VBO4 in I-4; r²SCAN; calculated density: 2.48 g/cc; cohesive energy per atom: 6.19 eV atom⁻¹
boron trioxide (B$_2$O$_3$) in P$\bar{6}$, no. 174, no spin; r²SCAN; calculated density: 1.61 g/cc; cohesive energy per atom: 6.68 eV atom⁻¹; vs lab value: B2O3 (amorphous): density = 1.84 g/cm³ (commercial glass, from specific gravity); B2O3 (phase not stated): cohesive energy = 754.43 kcal/mol (single crystal, atomization enthalpy at 298.15 K)